Computed values

We ran DFT-PBEsol on Na2PO8Br [P3] (remark: doubtful) and found that its mean distance d_avg of the 4 nearest atoms from the Br site is 1.635 Å.